Computed values

1. Ga3Al2As4Sb (C2): MACE-MPA-0+D3(BJ) (machine-learned potential) average volume per atom 24 Å³ per atom
2. (001)-oriented monoclinic Ti$_{2}$GeO$_{6}$ surface (C2/c, no. 15), 10.1 Å film: DFT-PBEsol ionisation energy 7.5 eV
3. cubic perovskite BaFeO$_{3}$, As dopant on a Fe site, 1 in 7: DFT-r2SCAN cell length a 3.952 Å, average nearest-neighbor distance at the 6-coordinate dopant site 1.871 Å, atomic volume change ΔΩ/Ω$_{0}$ 0.969 %
4. hexagonal Nb$_{2}$MoN$_{3}$ (P$\bar{6}$m2, no. 187), neutral antisite Mo on the Nb sublattice (site 2 of 3), 48-atom cell: DFT-r2SCAN avg. 1NN radial relaxation around the defect (+ outward, − inward) -0.023 Å, maximum host-atom displacement Δr$_{max}$ 0.024 Å